Calculated properties

PBEsol gives the Cu1 Rh3 Ti2 (10-10) surface (space group P-3m1) (film 7.4 angstroms in thickness) a work function Φ of 4.21 eV. PBEsol predicts that a scandium dopant on a niobium site (Sc<sub>Nb</sub>) in C15 NbCr<sub>2</sub> (space group Fd-3m) (substituted fraction x = 1/8) has a substitution energy E<sub>sub</sub> of 0.08 eV. HSE06 gives a neutral O vacancy (site 2 of 4) in NaScAs2O7 (space group C2) (33-atom cell) a greatest distance moved by any host atom of 0.455 Å. r²SCAN predicts that Ge substituting for Ga (site 2 of 5) in Ga5AlAs4Sb2 (space group Pmm2) (1 in 10) has a unit-cell parameter a of 4.166 Å, a lattice constant b of 4.137 Å, a unit cell dimension c of 17.46 Å, a mean dopant-site bond length (CN = 4) of 2.592 Å and a relative change in volume per atom of 1.230 %. HISS gives the Ag2 Ge1 Si1 Sr1 (100) surface (space group I4mm) (film 8.7 angstroms in thickness) a work function Φ of 3.73 eV. HSE06 predicts that a cadmium dopant on an yttrium site (Cd<sub>Y</sub>) in Cu1 S3 Sr1 Y1 (space group Cmcm) (substituted fraction x = 1/6) (remark: doubtful: it includes the strain energy of another functional's geometry) has a substitution energy E<sub>sub</sub> of 6.09 eV. r2SCAN+D3(BJ) gives a neutral Sb vacancy (site 2 of 3) in Sb3AsTe3 (space group C2/m) (42-atom cell) an average outward relaxation of the first-neighbor shell around the defect of -0.070 Å and a greatest distance moved by any host atom of 0.230 Å. PBEsol predicts that the Pd1 Pt4 Zn5 (110) surface (space group P4/mmm) (film 8.0 angstroms in thickness) has a work function Φ of 4.73 eV. r2SCAN+SOC gives a neutral tantalum antisite on the titanium site (Ta<sub>Ti</sub>) in Ba2 O6 Ta1 Ti1 (space group Fm-3m) (40-atom host supercell) (remark: doubtful) a density of states N(E) averaged over approximately E<sub>F</sub> ± 0.4 eV of 0.239 states/eV per atom. HSE06 predicts that Mg1 S1 Se2 Zn2 (space group Cm) has an onset of the high-absorption region (α ≥ 10/μm) of 4.316 eV, a spectral reflectance at 589 nm of 15.94 %, an index of refraction n for 589 nm light of 2.329, an extinction coefficient k at 589 nm of 0.000, an index of refraction n for 193 nm light of 3.087 and an extinction coefficient k at 193 nm of 1.692. HSE06 predicts that a neutral scandium antisite on the germanium site (Sc<sub>Ge</sub>) in Co1 Ge2 Ni1 Sc1 (space group I-4m2) (25-atom supercell, referenced to the pure elements) (remark: doubtful: it includes the strain energy of another functional's geometry) has a ΔE<sub>f</sub> of 2.07 eV. r2SCAN+rVV10 gives Ge2 Mo1 Si2 W1 (space group Amm2) a density of states N(E) averaged over approximately E<sub>F</sub> ± 0.4 eV of 0.144 states/eV per atom and a formation energy referenced to the Fmm2 phases of WGeSi and MoGeSi of -1.789 meV/atom. HSE06 gives the Mg1 Te4 Zn3 (11-20) surface (space group P3m1) (film 8.7 angstroms in thickness) a ⟨d<sub>NN</sub>⟩ of 2.627 Å, a distance between the top and bottom atomic planes of the slab of 7.314 Å and a smallest interatomic separation of 2.581 Å. PBEsol gives Fe6 Si6 Y1 (space group P6/mmm) an enthalpy of formation of -0.58 eV atom⁻¹. PBEsol predicts that the In1 Pd2 Rh1 Sn2 Y3 (110) surface (space group Amm2) (film 7.1 angstroms in thickness) has a surface energy σ of 1.46 J m⁻². DD-r2SCANH predicts that a sulfur dopant on an oxygen site (S<sub>O</sub>) (next to 2 Cu) in Cu1 Lu1 O3 (space group Pnma) (substituted fraction x = 1/24) has a calculated largest E<sub>g</sub> near the Fermi energy of 1.063 eV and a calculated occupied-unoccupied gap of 1.063 eV.